At the r2SCAN meta-GGA level, ordered W0.5Mo0.5O3 (space group P4/nmm, no. 129) (+1% isotropic strain within the (001) plane) shows a relative change in the (001) interplanar spacing of -0.994 %.
At the DFT (PBEsol) level, Pd2NiGe2Si (space group P-4m2, no. 115) (-1.2% isotropic strain within the (001) plane) shows a relative change in the (001) interplanar spacing of 1.303 %.
According to DFT (PBEsol), RuO2 (space group P42/mnm) (-1.2% biaxial strain in the (001) plane) has a relative change in the (001) interplanar spacing of 0.908 %.
According to DFT (PBEsol), chalcopyrite CuInSe2 (space group I-42d) (+1% biaxial strain in the (001) plane) has a relative change in the (001) interplanar spacing of -1.349 %.
According to rev-vdW-DF2, CoSbO3 (space group P4mm, no. 99) (-1.6% isotropic strain within the (001) plane) has a relative change in the (001) interplanar spacing of 1.323 %.
According to DFT (PBEsol), Sr2HfSnO6 (space group I4/m) (-0.5% biaxial strain in the (001) plane) has a relative change in the (001) interplanar spacing of 0.304 %.
At the r2SCAN meta-GGA level, KSrZrNbO6 (space group P4/nmm, no. 129) (+1.5% isotropic strain within the (001) plane) shows a relative change in the (001) interplanar spacing of -0.630 %.
At the r2SCAN meta-GGA level, Zn2SiO4-II (+0.75% isotropic strain within the (001) plane) shows a relative change in the (001) interplanar spacing of -0.976 %.
At the DFT (PBEsol) level, GeSi2O6 (space group C2, no. 5) (+1% isotropic strain within the (001) plane) shows a relative change in the (001) interplanar spacing of -0.380 %.
At the DFT (PBEsol) level, ordered Ba0.5Sr0.5TiO3 (space group P4mm, no. 99) (+3% isotropic strain within the (001) plane) (remark: doubtful) shows a relative change in the (001) interplanar spacing of -2.372 %.
According to DFT (PBEsol), ordered In0.25Ga0.75N (space group P-4m2, no. 115) (+1.2% isotropic strain within the (001) plane) has a relative change in the (001) interplanar spacing of -1.382 %.
At the r2SCAN meta-GGA level, KNiPS4 (space group P42/mnm, no. 136) (+2% isotropic strain within the (001) plane) shows a relative change in the (001) interplanar spacing of -1.456 %.
At the DFT (PBE) level, ordered Ge0.2Si0.8C (space group I-4m2, no. 119) (+1.6% isotropic strain within the (001) plane) shows a relative change in the (001) interplanar spacing of -1.096 %.
According to DFT (PBEsol), RbH8InN4 (space group P4/n, no. 85) (+0.75% isotropic strain within the (001) plane) has a relative change in the (001) interplanar spacing of -0.575 %.
At the r2SCAN meta-GGA level, ZrMoC2 (space group P4/mmm, no. 123) (+0.75% isotropic strain within the (001) plane) shows a relative change in the (001) interplanar spacing of -0.281 %.
According to DFT (PBEsol), Hf5Zr2C7 (space group I4/mmm, no. 139) (-3% isotropic strain within the (001) plane) has a relative change in the (001) interplanar spacing of 1.237 %.